Simulation summary

Crystal, Symmetry, Functional, Result
ScTaPt4, C2/m, r²SCAN, resistivity times mean free path along worst axis 23.9 ×10⁻¹⁶ Ω m²
LiPrSn2, Cmcm, r²SCAN, states at the Fermi level 0.26 per eV per atom
Ca2Sn2S5, Cmc21, r2SCAN+rVV10 shifted to the HSE06 gap, refractive index at 589 nm (along a) 2.70; refractive index at 589 nm (along b) 2.72; refractive index at 589 nm (along c) 2.89
cubic NbMnFeSi, F-43m, r²SCAN, mean Bader basin volume (Nb) 12.2 Å³; mean Bader basin volume (Mn) 11.3 Å³; mean Bader basin volume (Fe) 11.9 Å³; mean Bader basin volume (Si) 13.4 Å³
IrPd2Al8, C2/m, r²SCAN, "electrons per atom (filled shells, Ir 5d) 8.3; band centre from the Fermi level (filled shells, Ir 5d) -3.80 eV; electrons per atom (filled shells, Pd 4d) 9.3; band centre from the Fermi level (filled shells, Pd 4d) -4.50 eV; electrons per atom (filled shells, Al 3p) 2.1; band centre from the Fermi level (filled shells, Al 3p) -4.35 eV"
rhombohedral Ba2CdB6O12, R-3, r²SCAN, gap slope with pressure 72.0 meV/GPa; calculated gap slope with log volume -3.93 eV; calculated least direct gap slope with log volume -6.05 eV; hydrostatic bulk modulus 54.5 GPa
tetragonal Ta2NbZn, P4/mmm, r²SCAN, mean Bader basin volume (Ta) 17.8 Å³; mean Bader basin volume (Nb) 16.5 Å³; mean Bader basin volume (Zn) 15.8 Å³
Ti6Ta2Mo, P-3, r²SCAN, resistivity times mean free path along worst axis 25.0 ×10⁻¹⁶ Ω m²
triclinic C7H8BBrO3, P-1, r2SCAN+rVV10, quadrupole coupling size (Br) 541 MHz; highest NQR line (Br) 271 MHz
hexagonal Fe6GaGe, P-6m2, r²SCAN, reflectance (450 nm) 55 %; reflectance (550 nm) 56 %; reflectance (633 nm) 57 %; reflectance (650 nm) 57 %
RhPt3Ge2, Pmc21, r²SCAN, nearest neighbours (Pt–Ge) 2.43 Å; nearest neighbours (Rh–Ge) 2.48 Å
orthorhombic SrLa5Zn6, Cmmm, r²SCAN, mean Bader charge (Sr) 1.22 e; mean Bader charge (La) 1.13 e; mean Bader charge (Zn) -1.14 e
tetragonal La2InSn2, P4/mbm, r²SCAN, nearest neighbours (Sn–Sn) 2.89 Å; nearest neighbours (In–Sn) 3.17 Å; nearest neighbours (La–Sn) 3.25 Å
cubic Sr3B2N4, Pm-3m, r²SCAN, electron density of states mass 0.40 m_e; effective density of conduction states at 300 K 6.3e+18 per cm³; distance to the next conduction band 1.00 eV; hole mass 1.0 m_e; hole density of states mass 2.0 m_e; effective density of valence states at 300 K 6.9e+19 per cm³
tetragonal Zr5Zn4Si4, I4/m, r²SCAN, states at the Fermi level 0.32 per eV per atom
orthorhombic CaMgGa6, Pmm2, r²SCAN, nearest neighbours (Ga–Ga) 2.57 Å; nearest neighbours (Mg–Ga) 2.94 Å; nearest neighbours (Ca–Ga) 3.03 Å
Sc8AsP3Te4, R-3m, r²SCAN, reflectance (450 nm) 32 %; reflectance (550 nm) 33 %; reflectance (633 nm) 35 %; reflectance (650 nm) 35 %
tetragonal TiRhPt2, P4/mmm, r²SCAN, colour CIELAB (L*) 84; colour CIELAB (a*) 2; colour CIELAB (b*) -5; colour CIELAB (C*) 6
CsLiCu2I4, I222, r2SCAN+rVV10, energy of formation -0.82 eV/atom
monoclinic Ti2Pd6Au, C2/m, r²SCAN, mean interband ε2 from 800 to 2500 nm 38
tetragonal CuMnS2, P-4m2, r²SCAN, volume 18.9 Å³/atom
Cs3Pb2I2Br5, I4/mmm, r2SCAN shifted to the HSE06 gap+SOC, calculated onset above band gap 0.00 eV; onset of direct absorption at 10 per μm 2.85 eV; direct absorption at 589 nm 2.4 per μm; efficiency of an ideal solar cell 0.5 μm thick by direct absorption 29.3 %
rhombohedral Tb4ZrAl15, R-3m, r²SCAN, colour CIELAB (L*) 80; colour CIELAB (a*) -1; colour CIELAB (b*) -1; colour CIELAB (C*) 1
monoclinic CmIO5, C2/c, r²SCAN, net moment 0.00 μB per formula unit